| crystal | space group | case | functional | remark | result |
|---|---|---|---|---|---|
| CaGa2Te4 | Cccm | - | Boltzmann equation in r2SCAN | - | relative coherence contribution to the lattice thermal conductivity at 300 K (BTE, r2SCAN) 9.09 %; κ_L,max/κ_L,min at 300 K (r2SCAN, BTE) 2.31; lattice thermal conductivity along the least conductive direction at 300 K (BTE, r2SCAN) 0.81 W/mK; mean ratio of phonon line width to phonon frequency at 300 K (DFT-BTE, r2SCAN) 3.06 %; Tr(κ_L)/3 (r2SCAN, T = 300 K) 1.18 W/mK |
| Bi3O2S3 | C2/m | - | r2SCAN | - | E_f -0.79 eV per atom |
| Nd6TbTe8 | Fm-3m | - | r2SCAN | 4f levels left out | calculated band gap E_g 0.00 eV |
| UNi2Si2 | I4/mmm | - | r2SCAN | - | shear elastic modulus 76 GPa; elastic modulus 195 GPa |
| CaFe2Si2 | I4/mmm | - | revTPSS | - | net magnetic moment μ 0.41 μB/atom |
| ScMoO4 | P-1 | - | an independent-particle absorption spectrum (r2SCAN, shifted to HSE06's gap) | - | calculated energy of the absorption threshold above the fundamental gap 0.01 eV; Δn(589 nm) 1.017; refractive index n (λ = 589 nm) 2.99 |
| V (vanadium) | Im-3m | - | Meep, on r2SCAN+rVV10 | - | wire-grid polarizer extinction ratio at 365 nm 47.4 dB; WGP transmittance at 365 nm 59 % |
| CuAl2AsSe2 | I-4m2 | - | an independent-particle absorption spectrum (r2SCAN, shifted to HSE06's gap) | - | calculated energy of the absorption threshold above the fundamental gap 0.12 eV |
| Nb2ReB2 | P4/mbm | - | r2SCAN | - | average volume per atom 12.0 Å^3/atom |
| Hf3AlC4 | Pm-3m | - | r2SCAN | - | bulk modulus 226 GPa |
| LiMgBN2 | I-4m2 | - | Slack's formula on r2SCAN's elastic constants | - | lattice thermal conductivity at 300 K from the Slack model 3.04 W/mK |
| CaAuIn2 | Cmcm | (0 2 1) face | r2SCAN+rVV10 | - | workfunction 3.61 eV |
| chalcopyrite zinc silicon phosphide | I-42d | - | r2SCAN | - | frequency increase Δω of the highest Raman mode on a linear contraction of 1% 19.6 cm^-1 |
| NdTaO4 (neodymium tantalate) | P2_1/c | - | HSE06 | 4f moments left out | net magnetic moment μ 0.00 μB/atom |
| orthorhombic dysprosium aluminate | - | - | a model fitted to full electron-phonon transport (PBEsol, on bands fitted to HSE06's) | - | optimal orientation-averaged p-type S²σ from a model fitted to full e-ph matrix elements 8.1 μW/(cm K²); n-type PF_max (averaged over directions, model fitted to full electron-phonon matrix elements) 2.7 μW/(cm K²) |
| Ca2PO3N | Pnma | - | r2SCAN | - | bulk modulus 100 GPa |